Au8Cu2Li (C2/m, monoclinic) by r²SCAN+rVV10 => energy of formation -0.1 eV/atom
BeCd3Te4 (I-42m, tetragonal) by HSE06 => energy of formation -0.5 eV/atom
CuPb2Zr6 (P-62m, hexagonal) by r²SCAN => energy of formation -0.3 eV/atom
CsGdCoO3 (Cmcm) by r²SCAN+U => energy of formation -2.3 eV/atom